Computed values

- AgAu2Nb (space group #123): DFT (r2SCAN) ε′(633 nm) -11, absorptive part ε2 of the complex permittivity for 633 nm light 18
- AuLa2PdZn4 (space group #38): DFT (r2SCAN) ε′(633 nm) -1.3, absorptive part ε2 of the complex permittivity for 633 nm light 20
- Ag2Au3 (space group P4/m): DFT (r2SCAN) ε′(633 nm) -15, absorptive part ε2 of the complex permittivity for 633 nm light 2.2
- CuHf4S8 (space group #216): DFT (r2SCAN) ε′(633 nm) 10, absorptive part ε2 of the complex permittivity for 633 nm light 1.5
- CoHf2Zr (space group #123): DFT (r2SCAN) ε′(633 nm) -1.4, absorptive part ε2 of the complex permittivity for 633 nm light 21
- YZn6Zr2 (space group #191): DFT (r2SCAN) ε′(633 nm) -3.9, absorptive part ε2 of the complex permittivity for 633 nm light 14
- Ge4Ir3Sr2Zn (space group #115): DFT (r2SCAN) ε′(633 nm) -6.9, absorptive part ε2 of the complex permittivity for 633 nm light 10
- CuAu6Ga2 (space group C2/m): DFT (r2SCAN) ε′(633 nm) -16, absorptive part ε2 of the complex permittivity for 633 nm light 13
- GaGeKTe3 (space group #63): r²SCAN+rVV10 ε′(633 nm) 14, absorptive part ε2 of the complex permittivity for 633 nm light 6.0
- BaRh3Si6 (space group #63): DFT (r2SCAN) ε′(633 nm) 9.0, absorptive part ε2 of the complex permittivity for 633 nm light 19
- Ni3Si4Zr2 (space group #64): DFT (r2SCAN) ε′(633 nm) 4.7, absorptive part ε2 of the complex permittivity for 633 nm light 18
- AuSnSr (space group #62): DFT (r2SCAN) ε′(633 nm) 7.8, absorptive part ε2 of the complex permittivity for 633 nm light 18
- Mg3Sc (space group #221): DFT (r2SCAN) ε′(633 nm) -4.2, absorptive part ε2 of the complex permittivity for 633 nm light 11
- CmIr3P (space group I4mm): DFT (r2SCAN) ε′(633 nm) 0.24, absorptive part ε2 of the complex permittivity for 633 nm light 22
- Pd7AuGe2 (space group I4/mmm): DFT (r2SCAN) ε′(633 nm) -6.0, absorptive part ε2 of the complex permittivity for 633 nm light 14
- NiZr (space group #62): DFT (r2SCAN) ε′(633 nm) 1.1, absorptive part ε2 of the complex permittivity for 633 nm light 25